First-principles data

crystal; space group; case; functional; work function φ [eV]
Co2MgS4; Fd-3m; (110)-oriented surface, top layer MgCoS2, then S; r2SCAN; 5.1
Mn2O24P6TiV3; R3; (10-11)-oriented surface, top layer O, then PO, MnO (out of MnO2) and O; r2SCAN; 7.0
BiSe3Te; P2_1/m; (102)-oriented surface, top layer Te, then BiSe; r²SCAN+rVV10; 4.8
inverse perovskite InNSc3; -; (111)-oriented surface, top layer Sc3In, then N; r2SCAN; 4.0
HfTiN2; R-3m; (10-14) surface, ending in HfTiN2 over HfTiN2; r2SCAN; 2.4
FeS6Ti3; P-31c; (0001)-oriented surface, top layer a half layer of Ti, then 3 S; r2SCAN; 4.0
CuInNiTi; F-43m; (100)-oriented surface, top layer a half layer of NiCu, then TiIn; r2SCAN; 4.4
Al5Mo; R-3c; (01-12)-oriented surface, top layer Al, then Al and Al; r2SCAN; 4.2